Calculated properties

HSE predicts that monoclinic ZrO2 in P21/c (+4.5% shear strain between [010] and [100]) has a calculated band gap Eg of 5.30 eV. Experimentally, unstrained ZrO2 (monoclinic, P21/c) has a band gap of 5.83 eV (direct).

HSE06@PBE predicts that tetragonal AlGa₄As₅ in #82 (ε_biax = +0.5% in the (001) plane) has a calculated band gap Eg of 1.45 eV. When Al0.2Ga0.8As (alloy, F-43m) is measured, the band gap is 1.76 eV (film, low temperature, -400 mV bias, photocurrent onset).

PBEsol+SOC predicts that tetragonal Al₂CuO₄ in #111 has a calculated band gap Eg of 0.00 eV.

DD-RSH-CAM predicts that tetragonal Al₂PAs in #122 has a calculated band gap Eg of 2.24 eV.

mBJ gives monoclinic RhCs₃F₆ in #12 (+2% [010] uniaxial strain) a calculated band gap Eg of 3.87 eV.

DD-RSH-CAM predicts that monoclinic Sn₂Ge₃O₈ in #12 has a calculated band gap Eg of 5.19 eV.

PBEsol+D3 gives triclinic C₆H₁₆Ga₂Cl₄N₂ in #2 a calculated band gap Eg of 4.73 eV.

r²SCAN predicts that Pb4SnSe2Te3 in R3m (at 1 GPa) has a calculated band gap Eg of 0.55 eV.

HSE predicts that monoclinic PdTeO₃ in #11 ((001) biaxial strain, ε∥ = +2%, ε⊥ = 0) has a calculated band gap Eg of 2.20 eV.

rMGGAC gives orthorhombic Pd₃Se in #63 a calculated band gap Eg of 0.00 eV.

r2SCAN+rVV10 predicts that rhombohedral Sn₃Pb₄Se₂Te₅ in #160 (ε_biax = -2.25% in the (0001) plane) has a calculated band gap Eg of 0.20 eV.

HSE gives monoclinic ZnAg₂SiS₄ in #7 (+1% [001] uniaxial strain) a calculated band gap Eg of 2.96 eV. When unstrained ZnAg2SiS4 (monoclinic, Pc) is measured, the band gap is 3.28 eV (direct).

HSE gives SrNiSn3 in I4mm a calculated band gap Eg of 0.00 eV. Measurements on it find a band gap of 0 eV (a metal, no gap).

HSE gives lime (CaO) a calculated band gap Eg of 5.32 eV. In experiments on CaO (Fm-3m), the band gap is 7.0 eV.

DD-r2SCANH predicts that RbAlP in C2/m (-1.6% uniaxial strain along [010]) has a calculated band gap Eg of 1.52 eV.

HISS gives triclinic C₁₂H₄F₄I₂O₂ in #2 a calculated band gap Eg of 2.42 eV.

GGA-PBEsol predicts that antifluorite SnK₂Cl₆ (ε_biax = +2% in the (001) plane) has a calculated band gap Eg of 2.33 eV.

GW (G₀W₀@HSE06) gives trigonal Zn₂Be₄Se₅Te in #156 (ε_biax = -0.5% in the (0001) plane) a calculated band gap Eg of 3.46 eV.

GW (G₀W₀@PBE) gives body-centered cubic Ag a calculated band gap Eg of 0.00 eV. Experiment gives Ag (Fm-3m) a band gap of 0 eV (a metal, no gap).

r2SCAN+rVV10 predicts that VHfPtSe6 in P3m1 has a calculated band gap Eg of 0.00 eV.

GGA-PBEsol gives orthorhombic Ti₃HfBa₆O₁₄ in #38 a calculated band gap Eg of 1.93 eV.

r²SCAN predicts that tetragonal Al₂CoRu in #123 (at the lattice parameters of FeCoAl₂) has a calculated band gap Eg of 0.00 eV.

HSE predicts that monoclinic Mn₂Cl₂BrI in #8 (parallel spin alignment) has a calculated band gap Eg of 2.84 eV.

r²SCAN predicts that ZnHg5S2Te4 in P3m1 has a calculated band gap Eg of 0.00 eV.

GGA-PBEsol gives orthorhombic Al₃Ni₃RuTi in #38 (-1.6% [100] uniaxial strain) a calculated band gap Eg of 0.00 eV.

GGA-PBEsol gives monoclinic Ca₂Sr₂Si₃GeN₄ in #6 a calculated band gap Eg of 0.00 eV.

HSE gives Zn4NiAgGa2 in P4/mmm a calculated band gap Eg of 0.00 eV.

HSE gives rhombohedral CuTa in #166 a calculated band gap Eg of 0.00 eV.

r2SCANh gives orthorhombic SeO₃ in #63 a calculated band gap Eg of 3.86 eV.

PBEsol+DMFT predicts that tetragonal AgPdTa in #107 has a calculated band gap Eg of 0.00 eV.

LDA predicts that beta-Ga2O3 in C2/m has a calculated band gap Eg of 2.25 eV. When it is measured, the band gap is 4.9 eV (monoclinic).

HISS predicts that Mg2RuCu in P4/mmm (+3% biaxial strain in the (110) plane, other dimensions held) has a calculated band gap Eg of 0.00 eV.